First-principles data

diamond cubic Si (Fd-3m), Zn on Si's site next to interstitial Co, charge -1, spin 1, about C3v symmetry / PBEsol on HSE06 geometries / total spin population on the Co atoms 1.24 electrons / total spin population on the Si atoms 0.65 electrons / total spin population on the Zn atoms 0.12 electrons
hafnon (hafnium silicate), Co atom occupying a Hf lattice site, +1 charge state, S = 3, near-C1 symmetry / PBEsol on HSE06 geometries (remark: a lower, rearranged state exists; the ground state is unsure) / total spin population on the Co atoms 3.07 electrons / total spin population on the Hf atoms -0.01 electrons / total spin population on the O atoms 2.92 electrons / total spin population on the Si atoms 0.02 electrons
anatase titanium dioxide (I41/amd), Co atom occupying a Ti lattice site, defect charge +2, electron spin 3/2, point symmetry ~C1 / DD-PBE0 on HSE06 geometries (remark: a lower, rearranged state exists) / total spin population on the Co atoms 1.02 electrons / total spin population on the O atoms 2.04 electrons / total spin population on the Ti atoms -0.06 electrons